Q: What does r2SCAN give for CrMnFe14Co6Al2 (Pmm2)?
A: The average volume per atom is 11.9 Å³/atom.